Computed values

formula & space group & method & conduction-band effective mass [m_e] \\
\hline
Sr$_{2}$FeNbO$_{6}$ (strontium iron niobate) & I4/m & r2SCAN+U & 2.50 \\
CrH$_{2}$Cl$_{6}$ & C2/c & r2SCAN+U+rVV10 & 12.00 \\
CsAlThS$_{4}$ & P2$_{1}$/m & r2SCAN+rVV10 & 1.80 \\
CdGaSbTe & R3m & r2SCAN+rVV10 & 0.04 \\
Cl2 N2 Pb1 & C2/m & r2SCAN+rVV10 & 0.67 \\
BaAg2Se2 & Pnma & r2SCAN+rVV10 & 0.21 \\
Fe3O4 & P2/m & r2SCAN+U & 3.60 \\
RbVBr$_{3}$ & P6$_{3}$/mmc & r2SCAN+U+rVV10 & 4.80 \\
RbNa$_{2}$GeF$_{8}$ & P2/m & r2SCAN meta-GGA & 16.00 \\
C$_{9}$H$_{18}$N$_{2}$O$_{4}$ & P2$_{1}$ & r2SCAN+rVV10 & 4.70 \\
KBiO$_{2}$ & C2/c & r2SCAN meta-GGA & 0.61 \\
YS$_{2}$ (yttrium disulfide) & Pnma & r2SCAN meta-GGA & 0.40 \\
Ba$_{2}$FeV$_{2}$O$_{9}$ & P2$_{1}$/m & r2SCAN+U & 9.20 \\
Eu(BH$_{4}$)$_{2}$ (europium(II) borohydride) & Fdd2 & r2SCAN meta-GGA & 0.60 \\
Cu$_{2}$ZnSnTeSe$_{3}$ & Cm & HSE06+SOC & 0.11 \\
K1 N2 P1 & I$\bar{4}$2d & r2SCAN meta-GGA & 1.30 \\
Fr1 Gd1 Hg1 S3 & Cmcm & r2SCAN+rVV10 & 0.35 \\
Ag$_{3}$InF$_{6}$ & P2$_{1}$/c & r2SCAN meta-GGA & 0.46 \\
AgCuHg2F8 & P-1 & r2SCAN meta-GGA & 3.10 \\
Mg2TiO4 & Pbam & r2SCAN meta-GGA & 2.30 \\
La$_{6}$TcO$_{12}$ & R$\bar{3}$ & r2SCAN meta-GGA & 14.00 \\
Li5MnBr8 & Cmmm & r2SCAN+U & 4.50 \\
MnPO$_{4}$ (manganese(III) phosphate) & C2/c & r2SCAN+U & 2.60 \\
LaEuCuO4 & I4mm & r2SCAN meta-GGA & 0.84 \\